With ωB97M-V//ωB97X-D3(BJ), we obtain for gaseous Ir(CH3C(O)O)F5 a ground-state spin multiplicity (2S+1) of 4.
With ωB97M-V//ωB97X-D3(BJ), we obtain for gaseous Mo(CH3O)2Cl2 a ground-state spin multiplicity (2S+1) of 3.
Calculations on gaseous Co(OOH)Cl with ωB97M-V//ωB97X-D3(BJ) yield a ground-state spin multiplicity (2S+1) of 4.
Calculations on gaseous RhO(hfac)(CO)2 (hfac: hexafluoroacetylacetonate) with ωB97M-V//ωB97X-D3(BJ) (remark: a species has a lower, rearranged form) yield a ground-state spin multiplicity (2S+1) of 3.
Calculations on gaseous Ir(NH2NH)Cl2 with ωB97M-V//ωB97X-D3(BJ) yield a ground-state spin multiplicity (2S+1) of 1.
Calculations on gaseous Mo(CO)5(py)⁺ (cation of: pentacarbonyl(pyridine)molybdenum) with ωB97M-V//ωB97X-D3(BJ) yield a multiplicity of the electronic ground state of 2.
With ωB97M-V//ωB97X-D3(BJ), we obtain for gaseous Cr(CO)5(SMe2)⁻ (in loosely held pieces, anion of: pentacarbonyl(dimethyl sulfide)chromium) a multiplicity of the electronic ground state of 2.
Calculations on gaseous Cr(C2Me2)(CO)4⁺ (cation of: (2-butyne)tetracarbonylchromium) with ωB97M-V//ωB97X-D3(BJ) yield a multiplicity of the electronic ground state of 2.
With ωB97M-V//ωB97X-D3(BJ), we obtain for gaseous Co(iPr-amd)2 (name: bis(N,N'-diisopropylacetamidinato)cobalt) a multiplicity of the electronic ground state of 4.
Calculations on gaseous Co(CH3CH(CH3)O)Cl with ωB97M-V//ωB97X-D3(BJ) yield a ground-state spin multiplicity (2S+1) of 4.